Simulation summary

[DD-r2SCAN] sinoite (N2OSi2), copper-for-silicon substitution, in its lowest form at each charge (remark: not checked against measurements): charge-state transition level (−/2−) referenced to the VBM = 3.34 eV, dε(-1/-2)/dP, referenced to the VBM = 36 meV/GPa, d(EC − ET)/dp, -1/-2 level = 27 meV/GPa
[LAK on r2SCAN geometries] tellurium-doped InAs (F-43m) with a dopant concentration of 5.6×10²⁰ atoms/cm³ (3.12% of the arsenic replaced), periodic array of neutral dopants, at the undoped r2SCAN+rVV10 lattice, no spin-orbit coupling (remark: not checked against measurements): valence-band shift ΔEv relative to the undoped crystal, aligned at the host cores = -0.051 eV, band-unfolding weight of the VBM state = 99 %, Te contribution to the valence band maximum = 2.4 %, shift of the conduction band minimum on doping, referenced to the host atomic cores = -0.024 eV, spectral weight retained by the conduction band edge = 99 %, projection of the CBM state onto Te = 1.0 %
[transition-state theory on rev-vdW-DF2//r2SCAN+rVV10] AlN(0001) fully covered by NH2 and NH3 in a 3:1 ratio, one per top Al site, reaction N-H* + Hf(MeCp)2Me2 → N-Hf(MeCp)2Me* + CH4 (with that N pulled off the surface in the product's settled form, so that the unit has no bond to the surface; Hf(MeCp)2Me2 = dimethylbis(methylcyclopentadienyl)hafnium), 1.00 nm² cell, gas at 10 Pa (remark: this method missed its lab check on sticking probabilities; a product has no bond to the surface, and might desorb; the polar slab has an unscreened field; the saddle covers only part of the step): log10 of the back-reaction rate constant in s⁻¹ at 250 °C = -3.1
[r2SCAN] S segregated at the Σ3 (112)[1-10] symmetric tilt grain boundary in fcc Rh, substituting for Rh 0.5 Å from the boundary plane, one solute atom per 0.71 nm² (remark: this method missed its lab check): segregation energy ΔE_seg from a bulk Rh substitutional site (negative if bound) = -0.80 eV